Calculated properties

formula & space group & functional & calculated E_g [eV] \\
\hline
Na₂WO₄ & Fd3̄m & HSE06 & 6.71 \\
CaCu₂SiTeSe₃ & Cm & HSE06 & 2.27 \\